First-principles data

* RaIrPtO6 (space group P312): GGA-PBEsol lattice constant a 5.317 Å, unit-cell parameter c 5.705 Å, crystal density 8.432 g/cm3, mean NN distance 2.044 Å
* Sn4Ni3 (space group #12): r²SCAN calculated E_gap 0.00 eV [lab value: band gap 0 eV (metallic, no gap)]
* Rh8RuOs (space group #10), -2% biaxial strain in the (100) plane: OFR2 (remark: doubtful: the average over energy may be far from the value at the Fermi level itself, and can even change the other way) DOS within ~0.2 eV of EF 1.134 states/eV per atom
* CoIrSc2 (space group #123): PET-OMat-S (machine-learned potential) heat of formation -0.71 eV/atom
* Pt7V (space group #225), at 8 GPa: GGA-PBEsol mean atomic volume 14.4 Å3/atom
* Hf4N3 (space group #12), -2% biaxial strain in the (001) plane: r²SCAN lattice constant a 10.44 Å, cell parameter along the b axis 3.139 Å, unit-cell parameter c 5.594 Å, crystal density 13.91 g/cm3, mean NN distance 2.215 Å, minimum distance from N to its nearest neighbors 2.212 Å
* SnInAu (space group #12): PET-OMat-S (machine-learned potential) (remark: without LO-TO splitting) highest optical phonon frequency at Γ 132 cm-1
* beta-tungsten monoboride (space group #63), +2.4% biaxial strain in the (001) plane: AM05 DOS within ~0.2 eV of EF 0.446 states/eV per atom, mean carrier speed at the Fermi energy 6.334 10⁵ m/s
* Fe4Au2Ag (space group #65): GGA-PBEsol mean atomic volume 14.1 Å3/atom
* TiHfS2Se2 (space group #8): optB88-vdW (remark: doubtful: it includes the strain energy of another functional's geometry) heat of formation -1.45 eV/atom
* Ga4P2AsSb (space group #156), -1.5% biaxial strain in the (0001) plane: HSE calculated lowest direct bandgap 0.440 eV
* PtCo2Mo (space group #123): RPA@PBEsol (remark: doubtful: it includes the strain energy of another functional's geometry) heat of formation -0.02 eV/atom